r2SCAN meta-GGA predicts that ZrFe₄As₂ (No. 136) has a net magnetic moment μ of 1.41 μB/atom.